Calculated properties

alpha′-Ag3In in Pm-3m, +3% uniaxial strain along [001] by rVV10 (remark: doubtful: the k-mesh, or the interpolation on it, may be too coarse; without LO-TO splitting) → highest zone-center phonon frequency 143 cm⁻¹
BrCl5CsGa2Rb in Imm2 by PBEsol (remark: doubtful) → hole mass (harmonic mean over directions) 0.625 m_e
GeSiC2 in P-4m2, -1.5% biaxial strain in the (001) plane by PBE → lowest optical phonon at the zone centre (negative if imaginary) 281.4 cm⁻¹, mean electronic relative permittivity 7.471
AsGa2In2P3 in R3m, +3% uniaxial deformation along [0001] by HSE06 → computed band gap 0.76 eV
Au4In3Sn in Pmm2 by CHGNet 0.3.0 (machine-learned potential) (remark: doubtful: it relaxed to a cell whose proportions differ from the given one's by over 8%) → volume 22.3 Å³ per atom
AlIn2N3 in I-4m2 by PBEsol → volume 13.6 Å³ per atom
TaSnS3Se, sheet by PBEsol → density of states within about 0.2 eV of the Fermi level 0.381 states/eV per atom
tin arsenide in Fm-3m, constrained to the SnP lattice by PBEsol → density of states within about 0.2 eV of the Fermi level 0.274 states/eV per atom, mean Fermi velocity 16.37 10⁵ m/s
COY2 in R-3m by MACE-MPA-0 (machine-learned potential) → bulk modulus 123 GPa
AsClLi2 in P-6m2, under 2 GPa by PBEsol → volume 17.2 Å³ per atom
AlInN4ScY in Cm, -1.2% uniaxial deformation along [001] by r2SCAN → mean electron effective mass 0.45 electron masses
BiCo in P6_3/mmc by r2SCAN → density 12.05 g/cm³, mean distance to the nearest neighbour 2.659 Å, lattice constant a 4.010 Å, lattice constant c 5.301 Å, mean distance from the Bi site to its 6 nearest neighbours 2.668 Å